PET-OMat-S (machine-learned potential) predicts that Cu$_{3}$BiTe$_{4}$ [#139] has a volume per atom of 25 Å³/atom. r2SCAN gives ZnInAlSe$_{2}$S$_{2}$ [#5] a ΔE$_{f}$ of -1.0 eV/atom. PBEsol predicts that TiAu$_{5}$ [#65] (external pressure of 5 GPa) has a volume per atom of 16 Å³/atom. MS-PBEl gives WCo3Al2 [P4/mmm] (-1.5% biaxial strain in the (001) plane) a DOS near E$_{F}$ (about ±0.2 eV) of 0.387 states/eV per atom, an energy difference ΔE with respect to the unstrained lattice of 7.511 meV/atom and an average in-plane stress (tensile positive) of -6.589 GPa. TASK predicts that Ti2SnO6 [P-31m] has a computed minimum direct band gap of 3.403 eV. DD-PBE0 gives PbZnBr2I2 [C2/m] a computed minimum direct band gap of 3.623 eV. r2SCAN gives CaLaPt$_{2}$Zn$_{2}$ [#164] a ΔE$_{f}$ of -0.9 eV/atom. WC gives Au3In [Pm-3m] a DOS near E$_{F}$ (about ±0.2 eV) of 0.314 states/eV per atom and an average Fermi velocity of 11.91 10⁵ m/s. EAM (force field) gives fct iron platinum (remark: without LO-TO splitting) an ω$_{max}$(Γ) of 232 cm-1. mBEEF gives CsKNa2Te2 [P4mm] (-1.2% biaxial strain in the (110) plane) a computed band gap of 2.8 eV. vdW-DF-cx gives scandium oxysulfide [#164] an effective mass of electrons of 0.80 m_0. PBEsol predicts that MoAg$_{2}$Cu [#139] (at the lattice parameters of MoRh$_{2}$Cu) has an ab-plane ρ × λ of 12.15 10⁻¹⁶ Ω m² and a c-axis resistivity scaling figure of merit (ρ$_{0λ}$) of 12.44 10⁻¹⁶ Ω m².